1. uncoated GaN(10-10) substrate, ordered monolayer of the phosphonic acid C12H11O3P (R-PO(OH)2 → RPO3H* + H*, R = biphenyl-4-yl, H* on a surface anion): optB88-vdW on rev-vdW-DF2 geometries (remark: this kind of calculation missed its lab check; at one density or more, protons moved, so the layer isn't quite the equation's product) grafting density σ with minimum energy per molecule (σ = 2.43, 3.04 or 4.06) 3.04 molecules/nm²